Computed values

formula; space group; theory; remark; incompressibility [GPa]
monoclinic V₂Au intermetallic; C2/m; PET-OMat-S (machine-learned potential); -; 156
tetragonal GePdNi₂Si₂; P4mm; DFT-PBEsol; -; 157
Sr2AgAuO4; C2/m; DFT-HSE06; -; 89
orthorhombic TaMoCo₂ intermetallic; Cmmm; DFT-PBEsol; -; 261
tetragonal HfZr₃Hg₂ intermetallic; P4mm; DFT-HSE06; -; 112
trigonal TiSi₅C₆; P3m1; DFT-r2SCAN; -; 214
CsRbV2P4; F-43m; optB88-vdW; -; 46
Zr2Pt2GePb; R3m; DFT-PBEsol; -; 145
monoclinic IrSiSe; P2₁/c; PET-MAD-S 1.6 (machine-learned potential); -; 142
tetragonal zirconium titanium indium carbide ZrTi₂InC; P4/mmm; DFT-PBEsol; -; 153
tetragonal beryllium silver lead oxide BeAg₂PbO₄; I4̄; MACE-MPA-0 (machine-learned potential); -; 84
trigonal cesium strontium indium iodide CsSrInI₆; P312; optB88-vdW; doubtful: it relaxed to a cell whose proportions differ from the given one's by over 8%; 11
tetragonal Ti₂MoAl intermetallic; P4/mmm; DFT-HSE06; -; 148
monoclinic Ag₂HgGeS₃Te; Cm; optPBE-vdW; -; 37
monoclinic beryllium lead bismuth antimonide Be₂Pb₂BiSb₃; C2; MACE-MPA-0 (machine-learned potential); -; 49
monoclinic Sn₂GeSiO₈; C2/m; PET-MAD-S 1.6 (machine-learned potential); -; 236
LiPbNO; R3m; DFT-PBEsol; -; 69
trigonal TiNb₂CN₂; P3m1; DFT-HSE06; -; 303
Mg3SSe2; P3m1; DFT-PBEsol; -; 50
orthorhombic Cu₃RhAl₄ intermetallic; Cmmm; PET-OMat-S (machine-learned potential); -; 134
Mg2Hg2S2SeTe; Cm; MACE-MPA-0 (machine-learned potential); -; 41
hexagonal TiHfCAs; P6̄m2; PET-OMat-S (machine-learned potential); -; 166
monoclinic SrCu₂SiSe₂Te₂; C2; DFT-PBEsol; -; 34
orthorhombic GaAlPSb; Pmc2₁; DFT-HSE06; -; 69